DFT results

- Al$_{2}$S$_{3}$, Al-site Zn (6-fold site) in a sheet, 1 of 8 replaced: r²SCAN (remark: doubtful) EA 6.70 eV
- Ag6Cu (space group R-3): r2SCAN+SOC density of electronic states g(E) within roughly 0.2 eV on either side of the Fermi level 0.256 states/eV per atom